DFT results

formula, symmetry, system, functional, remark, axial ⁹¹Zr hyperfine coupling b (A∥ = a + 2b) [MHz]
monoclinic ZrO2, P21/c, "C on O's site next to Sr on Zr's site, charge -1, spin 1/2, on the O site with 3 Zr at a mean 2.09 Å, about C1 symmetry, nucleus: Zr with 7 O at 2.05 to 2.27 Å, 3.13 Å from the atom with the most spin", DD-PBE0 on HSE06 geometries, the isotropic part lacks core polarization, -2.08